Computed values

We ran RPBE//rev-vdW-DF2 on CH3C(O)CHC(CH2)O* dissociation to CH2C(O)CHC(CH2)O* + H* at the (321) surface of molybdenum and found that its activation barrier from the adsorbed reactant is 0.75 eV.
We ran RPBE//rev-vdW-DF2 on the reaction chain-C6* → 2 CCC* on Si-terminated tetragonal WSi2(112) (chain-C6: a chain of bare carbon atoms) and found that its activation barrier from the adsorbed reactant is 2.52 eV.
We ran r²SCAN+rVV10//rev-vdW-DF2 on the reaction NH2NH* → NHNH* + H* on Ru(10-11) (remark: the same calculation in rev-vdW-DF2 missed its lab check) and found that its activation barrier from the adsorbed reactant is 0.80 eV.
We ran RPBE//rev-vdW-DF2 on CH3NCH* → CH2NCH* + H* on the Al-terminated θ-CuAl2(001) surface and found that its activation barrier from the adsorbed reactant is 0.96 eV.
We ran rev-vdW-DF2 on the reaction AlHBr* → AlH* + Br* on Al-terminated Al3Ta(110) (remark: this method missed its lab check) and found that its activation barrier from the adsorbed reactant is 0.46 eV.
When the reaction Ni(Me-amd)2* → Ni(CH3NC(CH3)NCH2)(Me-amd)* + H* on Ni-terminated δ-Ni2Si(100) (axes b < a < c) (Me-amd: N,N'-dimethylacetamidinate) is calculated with rev-vdW-DF2 (remark: this method missed its lab check), the activation barrier from the adsorbed reactant is 0.77 eV and the energy of the transition state relative to the gas-phase reactant is -3.58 eV.
When CHNH* dissociation to CH* + NH* on NiSi2(111)-Si is calculated with RPBE//rev-vdW-DF2 (remark: the surface itself rearranges), the activation barrier from the adsorbed reactant is 1.91 eV.
We ran RPBE//rev-vdW-DF2 on SiClF(ads) → SiCl(ads) + F(ads) on Si-terminated C54-phase TiSi2(111) and found that its activation barrier from the adsorbed reactant is 0.80 eV.
When the decomposition of chemisorbed or physisorbed SiCl3CH3 to surface-bound SiCl2CH3 and Cl on Ni/Si-terminated NiSi(111) is calculated with rev-vdW-DF2 (remark: this method missed its lab check), the activation barrier from the adsorbed reactant is 0.60 eV and the energy of the transition state relative to the gas-phase reactant is 0.15 eV.
We ran rev-vdW-DF2 on the reaction Rh(CH2CHCH2)3* → Rh(CH2CHCH2)2(CH2CCH2)* + H* on Si-terminated MnP-type RhSi(011) (axes b < a < c) (remark: this method missed its lab check) and found that its activation barrier from the adsorbed reactant is 0.85 eV and its energy of the transition state relative to the gas-phase reactant is -0.43 eV.
We ran rev-vdW-DF2 on the surface reaction W(OH)F4_ads → WF4_ads + OH_ads over W(110) (remark: this method missed its lab check) and found that its activation barrier from the adsorbed reactant is 0.13 eV.
When the reaction AlH3Cl* → AlH3* + Cl* on Al/Ir-terminated IrAl(110) is calculated with RPBE//rev-vdW-DF2 (remark: a bond is so stretched that an adsorbate may be little more than its pieces), the activation barrier from the adsorbed reactant is 0.75 eV.
We ran optB88-vdW//rev-vdW-DF2 on the surface reaction SiI3CH2CHCH2* → SiI2CH2CHCH2* + I* on the Si-terminated PtSi(011) surface (axes b < a < c) (remark: the same calculation in rev-vdW-DF2 missed its lab check; the barrier may be too low, as DFT didn't follow the whole path) and found that its activation barrier from the adsorbed reactant is 0.37 eV and its energy of the transition state relative to the gas-phase reactant is -1.71 eV.
We ran RPBE//rev-vdW-DF2 on the surface reaction Mo(C6H6)(NH3)(ads) → Mo(NH3)(ads) + C6H6(ads) on Mo/N-terminated β-Mo2N(001) (remark: close to its periodic image, so may depend on the cell's size) and found that its activation barrier from the adsorbed reactant is 0.58 eV.
When the reaction Co(EtCp)2* → Co(cyclo[C(CHCH3)CHCHCHCH])(EtCp)* + H* on Al/Co-terminated CoAl(110) is calculated with optB88-vdW//rev-vdW-DF2 (remark: the same calculation in rev-vdW-DF2 missed its lab check), the activation barrier from the adsorbed reactant is 0.67 eV and the energy of the transition state relative to the gas-phase reactant is -0.98 eV.
We ran optB88-vdW//rev-vdW-DF2 on the dissociation of adsorbed SiH2CH3 into adsorbed CH3 and adsorbed SiH2 on the Ru/Si-terminated (110) surface of CsCl-type RuSi (remark: the same calculation in rev-vdW-DF2 missed its lab check) and found that its activation barrier from the adsorbed reactant is 1.25 eV.
When surface decomposition of SiI3N(CH3)2* to SiI2N(CH3)2* + I* on the Si termination of TaSi2(10-12) is calculated with optB88-vdW//rev-vdW-DF2 (remark: the same calculation in rev-vdW-DF2 missed its lab check), the activation barrier from the adsorbed reactant is 0.14 eV and the energy of the transition state relative to the gas-phase reactant is -0.86 eV.
When the reaction Al(N(CH3)2)2(Cp)* → Al(N(CH3)2)2* + (Cp)* on Al-terminated RuAl(100) is calculated with rev-vdW-DF2 (remark: this method missed its lab check), the activation barrier from the adsorbed reactant is 0.41 eV and the energy of the transition state relative to the gas-phase reactant is -2.75 eV.
When the reaction Ir(cyclo[CH2CHCHCHCHCH])(MeCp)* → Ir(MeCp)* + cyclo[CH2CHCHCHCHCH]* on Ir(111) is calculated with RPBE//rev-vdW-DF2 (remark: the barrier may be far too high, as the path may not begin at the reactant's lowest pose), the activation barrier from the adsorbed reactant is 0.23 eV.
We ran r²SCAN+rVV10//rev-vdW-DF2 on the conversion of cyclo[CH2CH2CH2CH2CH]* to cyclo[CH2CH2CH2CHCH]* + H* over Si-terminated t-MoSi2(112) (t = tetragonal) (remark: the same calculation in rev-vdW-DF2 missed its lab check; the barrier may be too low, as DFT didn't follow the whole path) and found that its activation barrier from the adsorbed reactant is 1.77 eV.
We ran rev-vdW-DF2 on Ta(NH)F3(ads) → Ta(NH)F2(ads) + F(ads) on ε-TaN(10-11) (N termination) (remark: this method missed its lab check; an earlier saddle may be higher) and found that its activation barrier from the adsorbed reactant is 0.38 eV.
We ran rev-vdW-DF2 on cyclo[CH2CH2CH2CH2CH]* → cyclo[CH2CH2CH2CHCH]* + H* on Co/Si-terminated CoSi(100) (remark: this method missed its lab check) and found that its activation barrier from the adsorbed reactant is 0.52 eV.
When SiHCH2CHCH2* dissociation to CH2CHCH2* + SiH* on CoSi2(111)-Si is calculated with r²SCAN+rVV10//rev-vdW-DF2 (remark: the same calculation in rev-vdW-DF2 missed its lab check), the activation barrier from the adsorbed reactant is 0.88 eV.
We ran RPBE//rev-vdW-DF2 on the reaction Rh(hfac)* → Rh* + hfac* on Rh(211) (hfac: hexafluoroacetylacetonate) (remark: the barrier may be too low, as DFT didn't follow the whole path; the saddle is mainly another motion than the bond's breaking) and found that its activation barrier from the adsorbed reactant is 0.58 eV.